Simulation summary

When dilithium oxide (P6$_3$mc, No. 186) is calculated with r2SCAN, the formation energy per atom is -1.92 eV/atom. Experimentally, Li2O (cubic, Fm-3m) has a formation enthalpy of -597.9 kJ/mol (298.15 K).
When AgCsFr$_2$At$_4$ (I$\bar{4}$2m, No. 121) is calculated with r2SCAN+rVV10, the net magnetic moment μ is 0.00 μB/atom.
We ran r2SCAN+rVV10 on Fe3S4 (C2/m) and found that its formation energy per atom is -0.45 eV/atom.
We ran r2SCAN+rVV10 on SrGeTe3 (R-3) and found that its volume is 34.9 Å³ per atom.
We ran r2SCAN+rVV10 on VO(PO4) (P-1) and found that its theoretical E$_{gap}$ is 2.23 eV.
We ran r2SCAN+rVV10 on Tc$_2$BaAs$_2$ (I4/mmm, No. 139) (remark: the magnetic order is undecided) and found that its net magnetic moment μ is 0.33 μB/atom.
When UGdBa$_2$O$_6$ (Fm$\bar{3}$m, No. 225) is calculated with r2SCAN, the volume is 17.1 Å³ per atom.
When orthorhombic CsCrO2 (Pnma, no. 62) is calculated with r2SCAN, the formation energy per atom is -1.88 eV/atom.
We ran r2SCAN+U on Tc$_2$MnNiO$_6$ (R3, No. 146) and found that its net magnetic moment μ is 0.10 μB/atom.
We ran r2SCAN on ReHfSr$_2$O$_6$ (P$\bar{6}$2c, No. 190) and found that its volume is 13.3 Å³ per atom.
We ran HSE06 on Au$_3$I$_5$ (I4/m, No. 87) and found that its theoretical E$_{gap}$ is 0.24 eV.
We ran HSE06 on IrBeCsF$_6$ (P2$_1$/m, No. 11) and found that its theoretical direct band gap is 3.88 eV.
When Mg$_2$Rb$_3$Cl$_4$F$_7$ (I4/mmm, No. 139) is calculated with r2SCAN+rVV10, the net magnetic moment μ is 0.00 μB/atom.
We ran HSEsol on silver tetraiodocadmate (I$\bar{4}$2m, No. 121) and found that its theoretical E$_{gap}$ is 2.82 eV.
When LiAlB$_4$H$_{16}$ (P$\bar{4}$, No. 81) is calculated with r2SCAN+rVV10, the volume is 7.8 Å³ per atom.
When Bi$_2$Au$_3$K$_3$ (R$\bar{3}$m, No. 166) (start: HSE06) is calculated with G0W0 from HSE06, the lowest direct QP gap from one-shot GW starting from HSE06 is 1.45 eV and the G0W0 offset of the lowest direct gap above the band gap (HSE06 starting point) is 0.03 eV.
We ran PBEsol on ScLuCaO$_4$ (Cmc2$_1$, No. 36) and found that its formation energy per atom is -3.43 eV/atom.
When CuCs$_3$F$_5$ (P4/mbm, No. 127) is calculated with r2SCAN (remark: the magnetic order is undecided), the net magnetic moment μ is 0.11 μB/atom.
We ran r2SCAN+rVV10 on RbK3Pt2C4 (P-3m1) and found that its shear modulus G is 19 GPa and its Young's modulus (Y) is 50 GPa.
We ran r2SCAN+rVV10 on MnFe2Cl7 (P-1) and found that its largest site-resolved magnetic moment is 4.29 μB, its spontaneous magnetization is 0.22 T and its E(lowest non-FM order) − E(FM) is -89 meV per magnetic atom.
When tetragonal Na5CoO2S (P4/mmm, no. 123) is calculated with r2SCAN, the density is 2.39 g/cm³, the decomposition energy (negative if stable) is 6 meV/atom and the atomization energy per atom is 3.34 eV/atom.
We ran PBEsol on Al$_3$Zr$_3$C$_5$ (P$\bar{6}$m2, No. 187) and found that its density is 5.21 g/cm³ and its Fermi-level density of states is 0.15 per eV per atom. In experiments on Al3Zr3C5 (P63/mmc), the density is 5.02 g/cm³ (ceramic).
When WSr$_2$O$_5$ (P2$_1$/m, No. 11) is calculated with r2SCAN, the formation energy per atom is -2.85 eV/atom.
When Co$_2$Ca$_3$O$_5$Br$_2$ (I4/mmm, No. 139) is calculated with r2SCAN+rVV10, the largest site-resolved magnetic moment is 2.47 μB, the spontaneous magnetization is 0.00 T and the E(lowest non-FM order) − E(FM) is -60 meV per magnetic atom.